DFT results

Task: estimate the ωB97X-D3(BJ) result for gaseous MoCl5⁻ (triplet, anion of: molybdenum pentachloride).
Answer: zero-point energy 0.172 eV, lowest harmonic wavenumber 78 cm-1 and highest harmonic wavenumber 424 cm-1

Task: estimate the ωB97X-D3(BJ) result for gaseous AsH(NMe2)⁺ (singlet, cation of: (dimethylamido)hydridoarsenic).
Answer: zero-point energy 2.505 eV

Task: estimate the ωB97X-D3(BJ) result for gaseous SbO2Cl⁻ (doublet, anion of: chlorodioxoantimony).
Answer: zero-point energy 0.146 eV

Task: estimate the ωB97X-D3(BJ) result for gaseous SiMe(NCO) (name: (isocyanato)(methyl)silicon).
Answer: zero-point energy 1.352 eV, lowest harmonic wavenumber 82 cm-1 and highest harmonic wavenumber 3149 cm-1

Task: estimate the ωB97X-D3(BJ) result for gaseous AlMe2I⁻ (doublet, anion of: iododimethylaluminium).
Answer: zero-point energy 1.938 eV

Q: What does ωB97X-D3(BJ) give for gaseous CoO(OH)⁺ (quartet, cation of: hydroxooxocobalt) (remark: a ground state's spin is unsure)?
A: The zero-point energy is 0.382 eV, the lowest harmonic wavenumber is 18 cm-1 and the highest harmonic wavenumber is 3815 cm-1.

Q: What does ωB97X-D3(BJ) give for gaseous GaCl2(OH2)⁺ (singlet, cation of: aquadichlorogallium)?
A: The zero-point energy is 0.762 eV, the lowest harmonic wavenumber is 122 cm-1 and the highest harmonic wavenumber is 3838 cm-1.

Q: What does ωB97X-D3(BJ) give for gaseous WH⁺ (quintet, cation of: tungsten monohydride)?
A: The zero-point energy is 0.127 eV and the harmonic wavenumber is 2048 cm-1.